## TaPd₈ (space group I4/mmm, tetragonal)
EAM (force field) results
cell volume per atom: 15.1 A^3/atom

## Cd₅ZnS₅Te (space group P3m1, trigonal), Tl at the Cd position (Tl(Cd)) (site 3 of 5), 1-in-20 replacement
r2SCAN+D3(BJ) results
remark: doubtful: the moment doesn't fit the electron count, so bands are partly filled on this k-mesh
total spin magnetic moment of the cell: 0.778 μB
maximum atom-resolved spin moment: 0.168 μB

## Ca₂Ir₄ZnGe₃ (space group P4̄m2, tetragonal), neutral Ir-site vacancy (V(Ir)) (site 3 of 3), 30-atom supercell
r²SCAN results
mean outward NN displacement Δr around the defect: -0.086 Å
largest host-atom relaxation distance: 0.258 Å

## GaAl₂P₂Sb (space group Cm, monoclinic), (010) surface, 10.0 Å slab
HSE06 results
electron affinity χ: 4.26 eV

## LaPdGaAl₂ (space group Imm2, orthorhombic)
optB88-vdW results
mean density of states in a window of roughly ±0.2 eV centred on EF: 0.462 states/eV per atom

## Sn₂Ge₂Si₃ (space group Cm, monoclinic), Ga at the Si position (Ga(Si)) (site 4 of 6), 1-in-18 replacement
PET-OMAD-S+D3(BJ) (machine-learned potential) results
ΔE_sub: -0.01 eV

## Ag2SbS3 (space group Imm2), (100) surface, 9.2 Å film
r2SCAN+SOC results
electron affinity χ: 4.48 eV

## MgRuRhSi (space group F4̄3m, cubic), (110) surface, 6.3 Å slab
PBEsol results
specific surface energy: 1.97 J/m²

## InGaAlP₃ (space group Cc, monoclinic), (010) surface, 17.8 Å slab
LDA results
computed smallest direct gap: 1.492 eV

## ZrAgAl (space group P6₃/mmc, hexagonal)
PBEsol results
elastic stiffness c33: 140.8 GPa
elastic stiffness c44: 58.22 GPa
Poisson's ratio (Hill): 0.285
polycrystalline longitudinal sound velocity: 5.302 km/s
aggregate shear-wave velocity VS: 2.907 km/s
ΘD (elastic): 367.6 K

## Cs₂TiSb₂ (space group Ibam, orthorhombic), neutral Sb-site vacancy (V(Sb)), vs. pure elements, 30 atoms/cell
PBEsol results
E_f: 2.64 eV

## NbTi₂C₃ (space group P3̄m1, trigonal), neutral C-site vacancy (V(C)) (next to 3 Nb and 3 Ti), 24-atom supercell
OFR2 results
mean density of states in a window of roughly ±0.4 eV centred on EF: 0.283 states/eV per atom

## Ti3Ru2NiGa2Al (space group Amm2)
rSCAN results
remark: doubtful: it includes the strain energy of another functional's geometry
formation energy: -0.62 eV per atom

## Sc₃Pt₂Ag₃ (space group P31m, trigonal), neutral Ag-on-Pt antisite (Ag(Pt)), 24-atom supercell
r²SCAN results
mean density of states in a window of roughly ±0.4 eV centred on EF: 0.568 states/eV per atom

## GaB₅N₆ (space group P6̄2m, hexagonal)
PET-OMat-S (machine-learned potential) results
remark: doubtful: it includes the strain energy of another functional's geometry
formation energy: -0.97 eV per atom

## AuInTe₂ (space group Pccm, orthorhombic), 2D sheet, 1-layer slab
HISS results
electron affinity χ: 3.70 eV

## PdZn8 (space group I4/mmm)
LDA results
remark: doubtful: it includes the strain energy of another functional's geometry
formation energy: -0.13 eV per atom

## niobium disulfide (space group R3̄m, rhombohedral)
rev-vdW-DF2 results
cell volume per atom: 19.6 A^3/atom

## CaLaPTe (space group R3m), (11-20) surface, 10.8 Å film
HSE12 results
computed energy gap: 1.51 eV

## PbTe₂ (space group Pnnm, orthorhombic), (010) surface, 11.8 Å slab
BEEF-vdW results
electron affinity χ: 4.31 eV

## MAX-phase Ti₂GaC, As at the Ga position (As(Ga)), 1-in-8 replacement
HSE06 results
mean density of states in a window of roughly ±0.4 eV centred on EF: 0.248 states/eV per atom

## Gd2ZrO5 (space group Cmcm), (001) surface, 10.9 Å film
HSEsol results
maximum atom-resolved spin moment: 6.912 μB

## Ni2AgIn (space group P-3m1), (10-10) surface, 14.6 Å film
r²SCAN results
computed energy gap: 0.00 eV

## hexagonal perovskite barium nickelate, (112̄0) surface, 8.4 Å slab
optB88-vdW results
IP: 4.76 eV

## ZrGa2Al (space group I-4m2)
MACE-MPA-0 (machine-learned potential) results
bulk modulus B0: 97 GPa

## Ca5Pd2 (space group C2/c)
LDA results
mean density of states in a window of roughly ±0.4 eV centred on EF: 0.601 states/eV per atom

## AuSn₃Sb₂ (space group I4/mmm, tetragonal)
BEEF-vdW results
mean density of states in a window of roughly ±0.4 eV centred on EF: 0.464 states/eV per atom

## In2PAs (space group Cm), Fe substituting for In (site 1 of 8), 1 in 16
PBEsol results
remark: doubtful: it relaxed to a cell whose proportions differ from the given one's by over 8%
ΔE_sub: 1.64 eV

## SrCaHgAs₂ (space group Cmc2₁, orthorhombic)
SG4 results
remark: doubtful: it includes the strain energy of another functional's geometry
formation energy: -0.89 eV per atom

## ordered Sn₀.₇₅Ge₀.₂₅Se (space group P2/c, monoclinic)
PBEsol results
cell volume per atom: 25.1 A^3/atom

## B2 ScRu (space group Pm-3m), Zr substituting for Sc, 1 in 16
PBEsol results
mean density of states in a window of roughly ±0.4 eV centred on EF: 0.882 states/eV per atom

## RhPt₂Zn₃ (space group P4/mmm, tetragonal), (101) surface, 11.4 Å slab
r²SCAN results
specific surface energy: 1.97 J/m²